First-principles data

Crystal & Symmetry & System & Functional & Remark & Result \\
\hline
oxygen interstitial (O_i) in low-density amorphous InGaZnO4, density 4.75 g/cc & - & site of a peroxide dumbbell at defect charge 0, one O lying 2.01 Å from Zn and 2.25 Å from In, its partner 1.90 Å from Ga and 2.27 Å from In & HSE06 & a learned potential made the glass; not checked against measurements, and a related check on crystals missed; the RPA puts such levels lower in energy; one site in one model & (0/2−) charge transition level below the CBM 0.99 eV \\
H-terminated Si(001)-(2×1) under −1.5% in-plane strain & - & reaction H* + H* → H2(g) (recombinative desorption; both atoms leave one Si atom) with both atoms from the first of two neighbouring top atoms that aren't dimerised (SiH-H and SiH-H), slab model with a 2.29 nm² lateral cell & transition-state theory on HSE06-D3(BJ)//r2SCAN+rVV10 & r2SCAN+rVV10 missed its lab check on barriers; a higher saddle may lie on the way & log10[k(400 °C)/s⁻¹] -0.4; log10[k(600 °C)/s⁻¹] 3.1; log10[k(800 °C)/s⁻¹] 5.3; log10[k(1000 °C)/s⁻¹] 6.9 \\
quartz (SiO2) & P3_221 & Ag in an interstitial position (Ag_{i}), total spin moment of 1 μB in the 0 charge state and 0 μB in the -1 charge state, with a metastable structure in the 0 charge state & r²SCAN & one charge is never the lowest (negative U); from an extrapolated curve; such barriers missed their lab check, and real ones can be far lower & classical hole capture barrier at charge -1 from the configuration coordinate diagram 1.45 eV \\
loss of one H atom from adsorbed CHNH2 to the Ru(10-15) surface, leaving CHNH* and H* & - & - & rev-vdW-DF2 & - & N–H distance in the transition state, breaking bond 1.38 Å; abs(ν_imag) at the TS, rigid slab 1263 cm^-1; Bader charge on the adsorbate in the transition state (net) -0.50 e; zero-point vibrational energy correction to the forward reaction barrier -0.20 eV \\
clean molybdenum (110) surface & - & reaction HfCl4 → HfCl4* (between the inhibitors) at a full inhibitor layer of trimethoxy(propyl)silane (bound by Si(nPr)(OMe)3 → SiC5H13O2* + CH2O* + ½ H2; 2.0 per nm²), less one molecule per cell,, 1.54 nm² supercell, gas pressure 10 Pa & transition-state theory on r2SCAN+rVV10 & not checked against measurements; from a constrained structure, not a true saddle; the top may be a constrained point on the way into the layer; with estimated vibrations & log10 of the net rate per site in s⁻¹ at 150 °C, ignoring competing reactions -9.7; log10 of the net rate per site in s⁻¹ at 250 °C, ignoring competing reactions -5.3; log10 of the net rate per site in s⁻¹ at 350 °C, ignoring competing reactions -2.3 \\